When PbSnGe2P2As2 (#8) ((2,2) superlattice) is calculated with GGA-PBEsol, the mean distance from Sn to its 5 nearest neighbours is 2.719 Å and the mean distance from Pb to its 5 nearest neighbours is 2.872 Å.